With DFT-r2SCAN, we obtain for the (20-1) surface of Mg3Ir2P2 (C2/m) a WF of 3.20 eV.

With r2SCAN+rVV10, we obtain for a (0001)-oriented V2TbK2RbO8 surface (P-3m1, No. 164) a surface energy of 0.52 J/m2.

With DFT-r2SCAN, we obtain for a (0001)-oriented CdTi3C2 surface (P6_3/mmc, No. 194) a surface energy of 1.57 J/m2.

Calculations on 1T-SiTe2 (P-3m1) with DFT-r2SCAN yield a spectral bandwidth of optical hyperbolicity of 0.15 eV, a CIELAB chroma C*_ab of 12, a L* of 67, a colour coordinate a* of 12, a CIE b* of -3 and a lowest plasma energy ħω_p over all polarisations of 2.08 eV.

Calculations on La3V2N6 (I4/mmm) with DFT-r2SCAN yield a 300 K resistivity of 8-nm-wide square nanowires from r2SCAN, corrected for spin-orbit interaction where applicable of 64.9 micro-ohm cm, a Drude momentum relaxation time of electrons at 300 K in r2SCAN, with any spin-orbit coupling correction included of 9.8 fs, a r2SCAN Ziman electron-phonon resistivity at 77 K, SOC-corrected where applicable of 6.41 micro-ohm cm, a ħω_p (r2SCAN, incl. any SOC correction) of 2.60 eV, a phonon-limited (1/ρ)(dρ/dT) at T = 300 K of 0.439 % per K and a resistivity along the most resistive direction divided by that along the least resistive (r²SCAN, any spin-orbit correction included) of 19.47.

Calculations on Mn6MgO12 (Cc, No. 9) with DFT-r2SCAN yield a magnetization M of 0.00 μB per atom.

Calculations on Ni3In (P63/mmc) with DFT-PBEsol yield a full-QHA α_V/3 at 300 K (PBEsol) of 13.6 ppm/°C and an absolute ratio of negative- to positive-Grüneisen mode contributions to thermal expansion at 300 K (PBEsol) of 0.00 %.

With r2SCAN+U, we obtain for Ta2Fe4O9 (Cc, No. 9) a magnetization M of 0.00 μB per atom.

Calculations on a (210)-oriented spinel In5CuS8 surface with r2SCAN+rVV10 yield a surface energy of 0.63 J/m2.

Calculations on kyawthuite (bismuth antimonate) (C2/c, No. 15) with an optimally tuned hybrid (PBE-based) yield an optimally tuned short-range exact-exchange fraction of 23.3 % and a spread of the Wannier function used for tuning of 0.99 Å².

With DFT-r2SCAN, we obtain for NaScCl4 (Pbcn) a magnetization M of 0.00 μB per atom.

Calculations on AlB2 (aluminium diboride) (P6/mmm, No. 191) with DFT-r2SCAN yield a room-temperature resistivity of 4.0 micro-ohm cm.

Calculations on In3Cu2La3 (Cmcm, No. 63) with r2SCAN, with independent particles yield a k (film, λ = 365 nm) of 2.14 and a thin-film refractive index (n) at λ = 365 nm of 2.18.

Calculations on a (110)-oriented W3Ta5 surface (P4/mmm, No. 123) with r2SCAN+rVV10 yield a WF of 4.95 eV.

Calculations on Hf2S3 (C2/m) with DFT-r2SCAN yield a magnetization M of 0.00 μB per atom.

Calculations on ThCd3 (P63/mmc) with DFT-r2SCAN yield a mass per unit volume of 9.52 g cm⁻³, an energy relative to the most stable decomposition products of 3 meV atom⁻¹, a cohesive energy of the solid of 2.48 eV atom⁻¹ and a DOS at the Fermi level of 0.46 per eV per atom.